| Crystal | Case | Method | Remark | log10(r_net / s⁻¹) per site at 150 °C, competing reactions neglected | log10(r_net / s⁻¹) per site at 250 °C, competing reactions neglected | log10(r_net / s⁻¹) per site at 350 °C, competing reactions neglected |
|---|---|---|---|---|---|---|
| amorphous SiO2 surface bearing 4.1 OH groups per nm² | reaction O-H* + HfCp(NMe2)3 → O-Hf(C5H5)(NMe2)2* + HNMe2 (HfCp(NMe2)3 = (cyclopentadienyl)tris(dimethylamido)hafnium) at a full inhibitor layer of benzotriazole (bound by benzotriazole + OH* → C6H4N3* + H2O; 2.1 per nm²), less one molecule per cell,, 10 Pa gas pressure, 1.45 nm² cell | transition-state theory on r2SCAN+rVV10 | not checked against measurements; from a constrained structure, not a true saddle; one patch of a glass that a learned potential made; the reference layer relaxed to a lower form; the slab has a lower form; with estimated vibrations | 4.0 | 2.7 | 1.5 |